{"compound": "Ca3BaSb2O", "space_group": "I4mm", "method": "GGA-PBEsol", "second-order elastic constant C33 [GPa]": 47.77, "second-order elastic constant C44 [GPa]": 20.94, "maximum phonon frequency at Γ (simulation cell) [cm⁻¹]": 318.1, "Poisson's ratio (Voigt–Reuss–Hill average)": 0.237, "isotropic aggregate VP [km s⁻¹]": 4.128, "polycrystalline shear wave velocity [km s⁻¹]": 2.422}
{"compound": "3R-indium(II) selenide", "system": "isolated sheet, 1-layer", "method": "rVV10", "cleaving energy [J m⁻²]": 0.32}